Computed values

compound; system; theory; remark; C_Q(¹⁷O) [MHz]
amorphous InGaZnO4; "O atom (bonded to 1 In and 2 Ga; 3.07 Å from the defect) at an O vacancy (charge +2; the missing O was bonded to 3 In and 1 Ga; nearest metals In at 2.1 Å, Ga at 2.3 Å, In at 2.5 Å, In at 3.0 Å and Ga at 3.3 Å)"; HSE06 on r²SCAN geometries; "such values missed their lab check; a learned potential made the glass; includes a lasting rearrangement of the glass"; 5.21